Compound, Space group, Case, Method, Remark, Result
RhCoCl6, No. 148, at 6 GPa, DFT-PBEsol, doubtful: the gap is so narrow that the bands may be crossed or inverted, calculated band gap E_g 0.10 eV
Au2Rh7, No. 162, -, rMS-RPBEl, doubtful: it includes the strain energy of another functional's geometry, ΔH_f 0.13 eV per atom
SnCdRb2Te4, No. 121, -, DFT (r2SCAN), -, volume 37.4 A^3/atom
Sn2InAuNi8, No. 156, at 4 GPa, vdW-DF2, -, "near-Fermi-level density of states (DOS, window half-width ≈ 0.4 eV) 1.018 states/eV per atom"